Simulation summary

(001) Ba$_2$HfO$_4$ surface [#139], 20.0 Å film by r2SCAN+D3(BJ) -> E$_{surf}$ 0.74 J m-2
Pt$_4$ZnAu$_3$ [#42] by r²SCAN -> bulk modulus B$_0$ 199 GPa
(100) SrAuGa$_2$Sn surface [#44], 6.5 Å film by LDA (remark: doubtful: it includes the strain energy of another functional's geometry) -> E$_{surf}$ 1.02 J m-2
(11-20) Ru$_6$Pt surface [#166], 5.4 Å film by PET-OMAD-S (machine-learned potential) -> E$_{surf}$ 3.01 J m-2
SnTaO3 [C2], (100) surface, 7.7 Å film by r²SCAN -> electron affinity χ 5.14 eV
Zn$_2$Al$_3$MnS$_8$ [#166] by HSE06 -> total magnetic moment per atom 0.29 Bohr magnetons per atom
fergusonite LaNbO4 [C2/c], Ge substituting for Nb, 1 in 4 by r²SCAN -> substitutional energy 6.42 eV
Ba$_8$Sb$_3$AsH$_4$ [#107] by r²SCAN -> electron band mass 0.26 m0
(110) In$_4$SnTe$_5$ surface [#139], 12.4 Å film by HSE12s -> work function φ 4.41 eV
MnIr$_4$ [#87] by HSEsol (remark: not the ground state) -> N(E) within ~0.2 eV of E$_F$ 0.575 states/eV per atom, spin polarization ratio near the Fermi energy 20.68 %, largest single-site spin moment (m$_{max}$) 4.068 μB
W$_2$GeSi$_3$ [#11], neutral Vac$_{Si}$ (site 1 of 3), 24-atom cell, from the pure elements by HSE06 (remark: doubtful: it includes the strain energy of another functional's geometry) -> formation enthalpy 2.87 eV
Zn$_3$Ta$_2$O$_8$ [#15], Co$_{Ta}$, 1 in 4 by PBEsol+DMFT -> largest persistent d-electron local moment in the paramagnet 1.892 μB, max. instantaneous d moment 2.275 μB
(100) MgAuZn$_2$ surface [#119], 6.1 Å film by PET-MAD-S 1.6 (machine-learned potential) -> E$_{surf}$ 1.00 J m-2
(110) TiNiZnIn surface [#216], 4.4 Å film by WC -> work function φ 4.12 eV
(100) K$_2$TlPO$_4$ surface [#44], 14.2 Å film by PBEsol -> electron affinity χ 2.59 eV
Co$_3$Pt$_2$Ni$_4$ [#12] by EAM (force field) -> bulk modulus B$_0$ 199 GPa
Al$_5$Ge [#65], neutral Vac$_{Ge}$, 36-atom cell, Ge-rich by r²SCAN -> formation enthalpy 0.17 eV
melilite-type strontium magnesium disilicate, La$_{Sr}$, 1 in 8 by PET-OMat-S (machine-learned potential) -> substitutional energy -0.33 eV
TiNb$_4$TaC$_6$ [#1], neutral Vac$_{C}$ (next to 4 Nb and 2 Ta), 36-atom cell by r²SCAN -> N(E) within ~0.4 eV of E$_F$ 0.324 states/eV per atom
BeZn$_5$S$_3$Se$_3$ [#8] by r²SCAN -> unit-cell edge length a 16.78 Å, unit-cell edge length b 3.845 Å, c lattice constant 7.701 Å
Cd$_3$Hg$_2$S$_3$Se$_2$ [#5], Tl$_{Hg}$, 1 in 6 by LDA -> calculated largest E$_g$ near the Fermi energy 0.274 eV, calculated gap between the highest occupied and lowest unoccupied levels 0.000 eV
SrPdIn$_4$ [#11], Ag$_{Pd}$, 1 in 4 by HSE06 (remark: doubtful) -> substitutional energy 1.39 eV
SrRh$_2$As$_2$ [#139], Sb$_{As}$, 1 in 10 by WC (remark: doubtful: it includes the strain energy of another functional's geometry) -> substitutional energy 0.58 eV
La$_6$PSb$_5$ [#12] by LAK -> N(E) within ~0.4 eV of E$_F$ 0.115 states/eV per atom